DFT results

DFT (r2SCAN) run on Mg4As2O in I4/mmm (remark: without LO-TO splitting) finished: highest zone-center phonon frequency = 518 cm-1
r²SCAN+SOC run on Pb2HgO2Cl2 in C2/m, holes finished: highest power factor over relaxation time (with a coefficient of at least 100 microvolt per K, 300 K) = 4.8 ×10¹⁰ W/(m K² s)
r²SCAN+U run on AgZnNi2F8 in C2/m, at 300 K finished: median free path (heat carriers) = 10 nm, median speed (heat carriers) = 2.4 km/s, median lifetime (heat carriers) = 3.8 ps
DFT (r2SCAN) run on LiAlP2S6 in C2/c finished: mean electronic permittivity = 4.90, mean static permittivity = 7.9, mean polar phonon = 47 meV, mean phonon = 36 meV
DFT (r2SCAN) run on TiSn9O20 in C2/m finished: rms displacement at 298 K (O, a) = 0.067 Å, rms displacement at 298 K (O, b) = 0.077 Å, rms displacement at 298 K (O, c) = 0.076 Å
r²SCAN+U+rVV10 and HSE06 run on C10H16CoO10 in P-1 finished: electronic permittivity = 2.62, ionic permittivity = 1.92, refractive index = 1.62, birefringence = 0.256, reflectance below the gap = 0.056, electronic polarisability = 26.1 Å³ per formula unit
r²SCAN+SOC run on In3AsS3 in Cm, hole carriers (remark: The undoped crystal's own electrons and holes change the coefficient by 10 μV/K or more up to 10¹⁹ per cm³ at 900 K, and the second set's often at heavier doping and lower temperature too. Those values hang on the gap, and on giving electrons and holes the same relaxation time. r2SCAN usually makes a gap too narrow. HSE06 gives these bands a gap of 1.25 eV) finished: Seebeck coefficient at 600 K (doping 1e+18 per cm³) = 649 μV/K, Seebeck coefficient at 600 K (doping 1e+19 per cm³) = 454 μV/K, Seebeck coefficient at 600 K (doping 1e+20 per cm³) = 256 μV/K, Seebeck coefficient at 600 K (doping 1e+21 per cm³) = 63 μV/K
HSE06+SOC run on ZnGa2SiAs4 in I-42m, free carriers (electrons) finished: Seebeck coefficient at 900 K (doping 1e+18 per cm³) = -574 μV/K, Seebeck coefficient at 900 K (doping 1e+19 per cm³) = -381 μV/K, Seebeck coefficient at 900 K (doping 1e+20 per cm³) = -221 μV/K, Seebeck coefficient at 900 K (doping 1e+21 per cm³) = -114 μV/K